{"compound": "Co2 Fe2 Mn1 Ni7", "space_group": "Pmmm", "method": "DFT-LDA", "density of states N(E) averaged over approximately EF ± 0.4 eV [states/eV per atom]": 0.998, "spin polarization near the Fermi level [%]": -28.88, "maximum local spin moment [Bohr magnetons]": 2.907}